| crystal | symmetry | system | functional | remark | result |
|---|---|---|---|---|---|
| MgZr2Au3 | - | (101) slab, about 12 Å thick ({301} on the underlying tetragonal axes) | HISS | - | mean density of states in a window of roughly ±0.2 eV centred on EF 0.615 states/eV per atom |
| Cs3CoH6 | Fm-3m, No. 225 | - | r²SCAN | - | formation energy from the elements -0.27 eV per atom |
| Ba2SiSe5 | Cm, No. 8 | - | HSE06 | - | calculated largest gap near EF 1.900 eV; calculated electronic gap between occupied and empty levels 1.900 eV |
| MgHgTe2 | I-42d | - | r²SCAN | - | average volume per atom 34.6 Å3/atom |
| BaAs3 | P2_1/c, No. 14 | - | HSE06 | doubtful: it includes the strain energy of another functional's geometry | formation energy from the elements -0.72 eV per atom |
| Ca2CoTeO6 | P21/c | (010) surface, 5.6 Å film | r2SCAN+rVV10 | - | total magnetic moment per atom 0.30 μ_B/atom |
| Sc2AgAuAl2 | P3 | - | r2SCAN+D3(BJ)-ATM | - | mean density of states in a window of roughly ±0.4 eV centred on EF 0.359 states/eV per atom |
| full-Heusler TiMn2Al | - | neutral Ti vacancy (V(Ti)), 32-atom cell | GGA-PBEsol | doubtful | mean density of states in a window of roughly ±0.4 eV centred on EF 0.733 states/eV per atom; electron spin polarization in an energy window around EF -57.45 %; total magnetic moment per cell 26.47 μB; maximum local spin moment 2.190 μB |